Q: What does DFT-r2SCAN give for Nb-site Ta (TaNb) in NbRu<sub>2</sub>Al (space group Fm-3m) (1 out of 8)?
A: The unit cell dimension a is 6.155 Å, the average distance from the impurity site to the 8 nearest atoms is 2.663 Å and the volume change per atom is -0.019 %.